Computed values

compound, symmetry, system, functional, remark, net magnetization [μB per atom]
tungsten manganese cobalt phosphide WMnCo2P2, Pmn2_1, -, DFT (r2SCAN), -, 0.75
vanadium selenide VSe2, P-3m1, "2D form, 1-layer-thick film", PBE+D3(BJ), not the ground state, 0.18
Cr-Fe-Co-Zn compound CrFeCoZn, F-43m, -, DFT (PBEsol), -, 1.70
Co(111) surface, Fm-3m, 10.1 Å thick, DFT-LDA, -, 1.64
Rh-Co compound RhCo, R-3m, "(11-20)-oriented surface, 7.8 Å thick", DFT (PBEsol), -, 1.20
manganese nickel titanium oxide MnNiTi2O6, R3, -, PBEsol+U, not the ground state, 0.70
V2TaNbAs4Br4, -, sheet, optB86b-vdW, -, 0.18
NdCo2Ge2, I4/mmm, -, DFT (PBEsol), not the ground state, 0.70